DFT results

We ran DFT-r2SCAN on Na₅CoO₂S (P4/mmm, no. 123) and found that its ⟨q_Bader⟩(Na) is 0.84 e, its ⟨q_Bader⟩(Co) is 0.28 e, its ⟨q_Bader⟩(O) is -1.41 e and its ⟨q_Bader⟩(S) is -1.67 e.
When Sr2Ni5Si4 (C2/m) is calculated with DFT-r2SCAN, the plasma frequency is 3.18 eV, the rms electron group velocity at E_F is 3.69 ×10⁵ m/s, the figure of merit ρ_0λ is 19.7 ×10⁻¹⁶ Ω m², the smallest principal plasma frequency is 1.80 eV, the maximum Drude plasma frequency is 4.35 eV and the resistivity–mean free path product along the best axis is 11.0 ×10⁻¹⁶ Ω m².
We ran DFT-r2SCAN on Pt₂Ge (I4/mmm, no. 139) and found that its optical reflectivity R at 450 nm is 52 %, its optical reflectivity R at 550 nm is 59 %, its optical reflectivity R at 633 nm is 63 % and its optical reflectivity R at 650 nm is 63 %.
We ran r2SCAN+U on Sr₁₂Fe₈O₂₇ (P-1, no. 2) and found that its magnetization M is 0.72 μ_B/atom.
We ran DFT-r2SCAN on Sr₂MgZn₃Ga₄ (P-4m2, no. 115) and found that its electric field gradient V_zz at Sr is 2.85 ×10²¹ V/m², its strontium electric field gradient (EFG) asymmetry parameter is 0.36, its magnitude of C_Q(Sr) is 21.0 MHz, its highest-frequency Sr NQR line is 3.46 MHz, its electric field gradient V_zz at Mg is -0.61 ×10²¹ V/m² and its magnesium electric field gradient (EFG) asymmetry parameter is 0.00.
We ran DFT-r2SCAN on RbKCd₃O₄ (Cm, no. 8) and found that its conduction-band effective mass is 0.27 m_e.
We ran DFT-r2SCAN on CaPd₃Al₅ (Cmcm, no. 63) and found that its ⟨q_Bader⟩(Ca) is 1.48 e, its ⟨q_Bader⟩(Pd) is -2.97 e and its ⟨q_Bader⟩(Al) is 1.49 e.
When KPbScCl₆ (P-31c, no. 163) is calculated with r2SCAN+rVV10 shifted to the HSE06 gap, the long-wavelength limit of the optical refractive index n_∞ is 1.79, the electronic part of the relative permittivity (ε_el) is 3.21, the index of refraction n for 589 nm light is 1.83, the zero-frequency electronic birefringence Δn(0) is 0.067, the birefringence (λ = 589 nm) is 0.077 and the Abbe number is 27.
When C₁₄H₁₀Br₂Cu₂N₄ (C2/c, no. 15) is calculated with r2SCAN+rVV10, the bulk modulus B is 13 GPa.
We ran DFT-r2SCAN on LaTiTaIr₂ (I-4m2, no. 119) and found that its average imaginary part of the interband relative permittivity (800–2500 nm) is 26.
When Y3Mn2Sn7 (Cmmm) is calculated with DFT-r2SCAN, the DOS at E_F is 0.55 per eV per atom.
We ran r2SCAN+U on MgFeP₂O₇ (P-1, no. 2) and found that its ∂E_g/∂p is 20.4 meV/GPa, its theoretical volumetric deformation potential of the energy gap is -0.98 eV, its theoretical hydrostatic deformation potential of the lowest direct gap (dE/d ln V) is -1.01 eV, its log-log slope of magnetic moment versus volume is 0.01 and its hydrostatic bulk modulus is 48.0 GPa.